Simulation summary

C in Al36Ga12N48 at +2% strain by our DFT code (r2SCAN, Freysoldt) -> (+/−) depth 0.826 eV, correlation energy U 0.485 eV
C in Al32Ga12In4N48 at +2% strain by our DFT code (r2SCAN, Freysoldt) -> (+/−) depth 0.302 eV, correlation energy U 2.58 eV
Al₂₅Ga₂₃N₄₈ doped with oxygen by VASP (PBEsol, Makov-Payne) -> (+/−) depth -0.295 eV, correlation energy U 0.677 eV
C defect in Al₂₀Ga₂₆B₂N₄₈ (−1.5% strain) by our DFT code (r2SCAN, Freysoldt) -> (+/−) depth 0.229 eV, correlation energy U 0.0532 eV
Al₄₅In₃N₄₈ doped with oxygen by VASP (PBEsol, Makov-Payne) -> (+/−) depth 0.469 eV, optical ionisation energy 1.39 eV
Sn defect in Al₃₀Ga₁₄In₄N₄₈ (−1% strain) by VASP (PBEsol, Makov-Payne) -> (+/−) depth -0.290 eV, correlation energy U 0.661 eV
C defect in Al₂₄Ga₂₂In₂N₄₈ (+2% strain) by VASP (PBEsol, Makov-Payne) -> (+/−) depth -0.245 eV, correlation energy U 0.569 eV, optical ionisation energy 0.706 eV
Ge defect in Al₃₉Ga₉N₄₈ (−1.5% strain) by VASP (PBEsol, Makov-Payne) -> (+/−) depth 0.154 eV, correlation energy U -0.203 eV, optical ionisation energy 1.78 eV